Calculated properties

formula & system & theory & remark & defect transition level above the valence band of Al0.25Ga0.75N for charge +2 → +1, without lattice relaxation after the transition [eV] & structural relaxation energy after vertical charging, q = +2 to q = +1 [eV] & ΔQ = (Σ mi ΔR_i²)^½ between charge states +2 and +1 [amu^½ Å] \\
\hline
V_Al near the Si3N4/Al0.25Ga0.75N interface on the polar faces of Al0.25Ga0.75N & 1.4 Å into the Al0.25Ga0.75N from interface 2 (N-face (000-1) Al0.25Ga0.75N against Si3N4), site bonded to 4 N & HSE & one site in one model; a metastable level; includes a wider rearrangement of the stack; this method missed its lab check; includes rebonding & 3.15 & 1.93 & 15.5 \\